formula & space group & case & functional & remark & total magnetic moment per cell [μB] & largest local magnetic moment (spin contribution) [μB] \\
\hline
Cs2PdSb2 & #15 & substitutional Ir impurity at the Pd site, 1 in every 6 substituted & r2SCAN+D3(BJ)-ATM & - & 1 & 0.595 \\
Rb2CdPb & #63 & neutral Rb vacancy defect, 32 atoms per supercell & DFT (LDA) & doubtful: the moment doesn't fit the electron count, so bands are partly filled on this k-mesh & 0.698 & 0.268 \\
ordered Hf0.5Ti0.5Se1.5Te0.5 & #11 & substitutional vanadium impurity at the Ti site, 1 in every 4 substituted & HSEsol & - & 1.938 & 1.914 \\
K7NbAs4 & Pmn21 & neutral K vacancy (9-fold site), 24-atom cell & DD-RSH-CAM & - & 1 & 0.225 \\
ordered Ba0.5Ca0.5CO3 & #11 & substitutional B impurity at the C site (site 2 of 2), 1 in every 8 substituted & DFT (r2SCAN) & - & 1 & 0.388 \\
Y4OsBr4 & #15 & substitutional Co impurity at the Os site, 1 in every 4 substituted & DFT (r2SCAN) & - & 1 & 1.561 \\
In2Ga4As5Sb & #6 & substitutional Fe impurity at the Ga site (site 1 of 4), 1 in every 8 substituted & r2SCAN+rVV10 & doubtful: the moment doesn't fit the electron count, so bands are partly filled on this k-mesh & 4.331 & 3.494 \\
ZnGaAlS4 & #82 & substitutional Tl impurity at the Zn site, 1 in every 5 substituted & DFT (LDA) & - & 0.947 & 0.158 \\